Computed values

hexagonal GaTe in #194, Cu_Te center, 1-in-16 replacement / r2SCAN+rVV10 / substitution energy E_sub 3.0 eV
Zr3TiRh4 in P4/mmm, Na substituting for Zr (12-fold site), 1 in 12 / HSE06 hybrid DFT / D(E) averaged from about 0.4 eV below to about 0.4 eV above EF 0.697 states/eV per atom
Al2Co2Ni2CuAg in Cmmm / optB88-vdW / total magnetic moment per atom 0.2 μB per atom
monoclinic La4B2N5 in #12, neutral V_La center (10-fold site), 33-atom supercell / GGA-PBEsol / D(E) averaged from about 0.4 eV below to about 0.4 eV above EF 0.154 states/eV per atom
LaRh2Pt3 in Cmmm / SevenNet-0 (machine-learned potential) / Hill-averaged shear modulus GH 53.46 GPa / Young's modulus E in the Hill approximation 144.7 GPa / ν_VRH 0.353 / polycrystalline longitudinal sound velocity 4.116 km s⁻¹ / vt (polycrystal) 1.962 km s⁻¹ / θD from the mean sound velocity 248.2 K
cubic Cr in #229, Sb_Cr center, 1-in-32 replacement / AM05 / D(E) averaged from about 0.4 eV below to about 0.4 eV above EF 0.756 states/eV per atom
monoclinic Tl3In2I5 (100) in #12, 14.0-Å-thick slab / MS-B86bl (remark: doubtful: the cells may differ in a second way, such as a distortion that only some of them made, so their differences needn't come from the stated change) / VBM depth below vacuum 5.3 eV
monoclinic RhAsP (001) in #14, 8.2-Å-thick slab / DFT-LDA / E_vac − EF 5.2 eV
scheelite-type CaMoO4 in #88 / PET-OMat-S (machine-learned potential) / bulk elastic modulus 73 GPa [measured: bulk modulus 81 GPa (powellite, single crystal, 298 K, adiabatic)]
orthorhombic ordered In0.8Ga0.2Te in #71 / GGA-PBEsol / bulk elastic modulus 49 GPa
TaNbMo2C2 in P3m1, Sc substituting for Ta, 1 in 4 / HSE06 hybrid DFT / D(E) averaged from about 0.4 eV below to about 0.4 eV above EF 0.285 states/eV per atom
tetragonal TiCoNi2 in #123, Zn_Ni center, 1-in-16 replacement / PET-OMat-S (machine-learned potential) / substitution energy E_sub 0.2 eV